{"compound": "Si(100)-(2×1), with one H on each dimer atom", "system": "reaction Si-H* + Sn(NMe2)4 → Si-Sn(NMe2)3* + HNMe2 (ligand exchange on a hydrogen-ended surface), 1.18 nm² cell", "method": "r2SCAN+rVV10", "remark": "not checked against measurements", "energy of adsorption before reaction, with negative values for bound states [eV]": -0.64, "reaction energy after desorption of the gaseous product, relative to the separated reactants [eV]": -0.88, "E_rxn at the most stable site found (separated products vs. separated reactants) [eV]": -1.14, "reaction energy ΔE, separated reactants → adsorbed products (before desorption) [eV]": -1.26, "desorption energy of the volatile product [eV]": 0.38}
{"compound": "α-cristobalite SiO2(101), θ(F) = 4.9 nm⁻²", "system": "etch step F2(g) → 2 F (near the surface, with no covalent bond to it), with none of the surface's bonds parted, where F isn't free, but shares its unpaired electron with O, 2.0 Å away (the first reaction of F2 near the Si-O back bond of (*O)SiF3; once the site has reacted with 2 HF), surface unit cell of 1.63 nm²", "method": "HSE06-D3(BJ)//r2SCAN+rVV10", "remark": "not checked against measurements", "energy of adsorption before the reaction step (negative if bound) [eV]": -0.03, "energy of the product relative to the separated reactants [eV]": 1.06}